Computed values

an individual W adatom on Pt(111) in the presence of 0.25 ML of coadsorbed I was studied in DFT (PBEsol) (remark: the added element's arrangement is assumed), where its shortest distance to an Pt atom at the most stable adsorption site equals 2.33 Å, its height h at the preferred adsorption site, above the top atom of the clean surface equals -0.40 Å, its Bader charge in the most favourable adsorption site equals 1.22 e and its unsigned Hirshfeld spin moment of the adatom in its ground-state adsorption site equals 0.00 μB.

a single W adatom on Cu(100) with Pt in a quarter of its top layer was studied in r2SCAN+rVV10 (remark: a lower site may have been missed; the adatom is metastable, as it's lower once it enters or rearranges the surface; functionals disagree on its spin; the added element's arrangement is assumed), where its shortest distance to an Pt atom at the most stable adsorption site equals 2.42 Å, its height h at the preferred adsorption site, above the top atom of the clean surface equals 1.67 Å, its Bader charge in the most favourable adsorption site equals 0.50 e and its unsigned Hirshfeld spin moment of the adatom in its ground-state adsorption site equals 2.63 μB.